CaZn2Al2 in I4/mmm, #139 by PET-OMat-S (machine-learned potential) → ΔE_f -0.3 eV atom⁻¹
InP in P42/mnm, (100) surface, 10.8 Å film by r2SCAN meta-GGA → electron affinity (EA) 4.0 eV; vs experimental value: InP (F-43m): electron affinity 4.3 eV ((100) face, cleaned and annealed surface, UV photoemission)
Zr6MnInBi in P-6, #174 by PET-OMat-S (machine-learned potential) → ΔE_f -0.3 eV atom⁻¹
Ge2BiInTe5 in P3m1, #156, Sn dopant on an In site (Sn(In)), substitution level 1/4 by rVV10 → mean density of states in a window of roughly ±0.4 eV centred on E_F 0.326 states/eV per atom
Ta4MoCr in P4/mmm, #123, (110)-oriented surface, 4.5 Å thick by r2SCAN meta-GGA (remark: doubtful) → mean density of states in a window of roughly ±0.2 eV centred on E_F 1.096 states/eV per atom
ScRuPb2O6 in P21/c, #14, neutral Sc-site vacancy (V(Sc)), 40 atoms per supercell by r2SCAN meta-GGA (remark: not the ground state) → mean density of states in a window of roughly ±0.4 eV centred on E_F 0.222 states/eV per atom, electron spin polarization in an energy window around E_F 69.30 %, total spin moment per cell 8.991 Bohr magnetons, maximum local spin moment 1.645 Bohr magnetons
CdHg2S3 in I-4m2, #119, neutral S interstitial (S(i)), 30 atoms per supercell by HSE06 hybrid DFT → calculated width of the largest electronic gap close to E_F 0.865 eV, calculated energy separation between the highest filled and lowest empty states 0.865 eV
Ca2HfO4 in Pbam, #55, Zr dopant on a Hf site (Zr(Hf)), substitution level 1/4 by r2SCAN meta-GGA (remark: doubtful) → substitutional energy 0.2 eV